Simulation summary

hybrid DFT (HSE06) gives a scandium-for-gallium substitution paired with a nitrogen-site vacancy in wurtzite gallium mononitride (No. 186) (charge +2, spin 1/2, about Cs symmetry) a spin population summed over all Ga atoms of 0.48 electrons, a spin population summed over all N atoms of 0.31 electrons and a spin population summed over all Sc atoms of 0.20 electrons.